DFT results

formula; system; theory; remark; ΔE_seg of the lowest-energy segregation site vs. the most stable bulk Ru site (negative = favourable) [eV]
Zn at the Σ7 (21-30)[0001] symmetric tilt grain boundary in hcp Ru; 1.64 solute atoms per nm²; r2SCAN meta-GGA; this method missed its lab check; -0.92